First-principles data

PET-OMat-S (machine-learned potential) run on GaAl2N3 in P63mc, +1% biaxial strain in the (0001) plane finished: mean lattice thermal conductivity at 300 K = 122.5 W/(m K), lattice thermal conductivity across the c axis at 300 K = 142.9 W/(m K), lattice thermal conductivity along the c axis at 300 K = 81.76 W/(m K), mean lattice thermal conductivity at 300 K with a single isotope of each element = 127.9 W/(m K)
PBEsol run on rhombohedral MgCN2 in R-3m (remark: doubtful) finished: mean lattice thermal conductivity at 300 K = 21.15 W/(m K), lattice thermal conductivity along the c axis at 300 K = 22.99 W/(m K), mean lattice thermal conductivity at 300 K with a single isotope of each element = 21.75 W/(m K)